crystal; space group; functional; remark; result
EuBeF4; I41/a; DFT (r2SCAN); the magnetic order is undecided; magnetic moment per atom 1.2 μB per atom
Cs2AgRhCl6 (cesium silver rhodium chloride); P4/mmm; r2SCAN+rVV10; -; "ρ 4.41 g/cm^3; ΔE vs. competing phases 43 meV/atom; E_coh per atom 3.31 eV/atom; density of states at the Fermi level 0.25 per eV per atom"